Computed values

With r2SCAN-D4/SMD//B3LYP-D4 with no outer waters, we obtain for the aqueous conversion of [Mo(OH)4(H2O)2] (distorted octahedral, triplet) to [Mo(OH)4(H2O)] (trigonal bipyramidal, triplet) (liquid water as the balancing species) (remark: not checked against measurements) a standard Gibbs energy change at 25 °C of -6.5 kJ/mol. Calculations on the aqueous conversion of [In(N2H5)(OH)(H2O)4]³⁺ (octahedral, singlet, ligand bound by 1 amine N, protonated at amine N) to [In(N2H4)(H2O)6]³⁺ (pentagonal bipyramidal, singlet, ligand bound by 1 amine N) (balanced by liquid water; ligand, in any protonation state: hydrazine) with ωB97M-V/SMD//B3LYP-D4 with no outer waters (remark: not checked against measurements) yield a standard Gibbs energy change at 25 °C of 12.2 kJ/mol. Calculations on the aqueous conversion of [Fe(C6H5O7)(H2O)3] (octahedral, sextet, ligand bound by 1 alcohol O and 2 carboxyl O, protonated at carboxyl O) to [Fe(C6H6O7)(OH)(H2O)2] (octahedral, sextet, ligand bound by 1 alcohol OH and 2 carboxyl O, protonated at carboxyl O and coordinated alcohol O) (balanced by liquid water; ligand, in any protonation state: citrate) with ωB97M-V/SMD//B3LYP-D4 with 12 explicit outer waters and a learned potential's vibrations (remark: not checked against measurements; unsure by about 10 kJ/mol) yield a standard Gibbs energy change at 25 °C of 13.0 kJ/mol. Calculations on the aqueous conversion of [Ce(SO4)(OH)(H2O)6] (dodecahedral, doublet, ligand bound by 1 sulfuryl O) to [Ce(SO4)(OH)(H2O)4] (octahedral, doublet, ligand bound by 1 sulfuryl O) (balanced by liquid water; ligand, in any protonation state: sulfate) with PBE0-D3(BJ)/SMD//B3LYP-D4 with no outer waters (remark: not checked against measurements) yield a standard Gibbs energy change at 25 °C of -2.9 kJ/mol.